Within RPBE ΔSCF on r²SCAN+rVV10 geometries, a surface Ta atom (bonded to H and 3 N, and to S of the adsorbate; level with the adsorbate-free surface's top heavy atom) beside reacted EtSH (split into C2H5 (on Ta), S (on Ta) and H (on Ta)) on bare θ-TaN(0001), ending in Ta (adsorbed at a surface density of 1.12 × 10¹⁴ per cm²) (remark: its lab check passed, but had no case like this; the surface is metastable, as it has a lower form; other products may be lower) is found to have a Ta 4f7/2 CLS relative to the substrate component of -0.55 eV.